DFT results

isolated Ru adatom at the B-type step of Ru(0001), triangular microfacet, with every third step-edge site occupied by Si | RPBE (remark: the same calculation in r2SCAN+rVV10 missed its lab check on metal adatoms; functionals disagree on its spin; the added element's arrangement is assumed) | ΔE_ads at the bottom of the step, from the free atom (negative for exothermic adsorption): -5.099 eV
lone iridium adatom at an A step on Ir(111) whose edge has magnesium in every second site | r²SCAN+rVV10 (remark: this method missed its lab check on metal adatoms; the adatom is metastable, as it's lower once it enters or rearranges the surface; the added element's arrangement is assumed) | ΔE_ads at the bottom of the step, from the free atom (negative for exothermic adsorption): -7.016 eV
lone aluminum adatom at an A step on Al(111) whose edge has silicon in every second site | DFT-PBEsol (remark: the same calculation in r2SCAN+rVV10 missed its lab check on metal adatoms; the adatom is metastable, as it's lower once it enters or rearranges the surface; the added element's arrangement is assumed) | ΔE_ads at the bottom of the step, from the free atom (negative for exothermic adsorption): -3.619 eV
lone rhodium adatom at an A step on Rh(111) whose edge has ruthenium in every second site | r²SCAN+rVV10 (remark: this method missed its lab check on metal adatoms; the slab's magnetism may be an artefact; the added element's arrangement is assumed) | ΔE_ads at the bottom of the step, from the free atom (negative for exothermic adsorption): -5.522 eV
isolated Au adatom at the A step of stepped Co(0001) (square microfacet) | RPBE (remark: the same calculation in r2SCAN+rVV10 missed its lab check on metal adatoms) | ΔE_ads at the bottom of the step, from the free atom (negative for exothermic adsorption): -3.046 eV
single Pt adatom at an A-type step on Pt(111) | r²SCAN+rVV10 (remark: this method missed its lab check on metal adatoms; the slab's magnetism may be an artefact) | ΔE_ads at the bottom of the step, from the free atom (negative for exothermic adsorption): -5.754 eV
single Ru adatom at a close-packed step on vicinal Mo(110) | DFT-PBEsol (remark: the same calculation in r2SCAN+rVV10 missed its lab check on metal adatoms) | ΔE_ads at the bottom of the step, from the free atom (negative for exothermic adsorption): -7.530 eV
a single Pt adatom at a B step (with a triangular microfacet) of Cu(111) | RPBE (remark: the same calculation in r2SCAN+rVV10 missed its lab check on metal adatoms; the adatom is metastable, as it's lower once it enters or rearranges the surface) | ΔE_ads at the bottom of the step, from the free atom (negative for exothermic adsorption): -4.701 eV